Calculated properties

[HSE03] rubidium magnesium scandium arsenide RbMg4ScAs4 (No. 10), +1% biaxial strain in the (001) plane: calculated VBM–CBM gap = 0.99 eV